Calculated properties

At the PET-OMat-S (machine-learned potential) level, Mg3Cd2Be2ZnS8 in P2 shows a transverse speed of sound in a polycrystal of 2.886 km/s and an elastic Debye temperature of 349.0 K.